DFT results

We ran HSE06 on tetragonal Co3TaTi2 (P4/mmm, No. 123) and found that its calculated band gap is 0.00 eV.
When the (10-10) surface of trigonal IrPdRh (P-3m1, No. 164) (t_film = 7.0 Å) is calculated with r2SCAN+SOC, the calculated band gap is 0.00 eV.
We ran r2SCAN+rVV10 on the (1 0 0) surface of tetragonal CdSnTe4Zn2 (I-4, No. 82) (t_film = 16.3 Å) and found that its calculated band gap is 0.97 eV.
When the (0 0 1) surface of monoclinic CuRbTe3 (C2/c, No. 15) (t_film = 7.7 Å) is calculated with HSE06, the calculated band gap is 0.74 eV.
When fluorite-type CoSi2 is calculated with HSEsol, the calculated band gap is 0.00 eV.
When tetragonal AuIn2Ni5 (I4/mmm, No. 139) is calculated with r2SCAN, the calculated band gap is 0.00 eV.
When the (101) surface of Ti4CoBi2 (I4/mcm) (6.5 Å film) is calculated with LDA, the calculated band gap is 0.00 eV.
We ran HSE06 on the (0 0 1) surface of orthorhombic AlMo5Nb6 (Immm, No. 71) (t_film = 6.8 Å) and found that its calculated band gap is 0.00 eV.
When the (0 1 0) surface of monoclinic CuInY4 (P21/m, No. 11) (t_film = 7.0 Å) is calculated with HSE06, the calculated band gap is 0.00 eV.
When the (100) surface of Hf3CoGe2 (Pnma) (10.5 Å film) is calculated with HSE06, the calculated band gap is 0.00 eV.
When the (110) surface of MnFeNiGa (F-43m) (8.0 Å film) is calculated with HISS, the calculated band gap is 0.00 eV.
We ran HSE03 on orthorhombic MoNi14V (Imm2, No. 44) and found that its calculated band gap is 0.00 eV.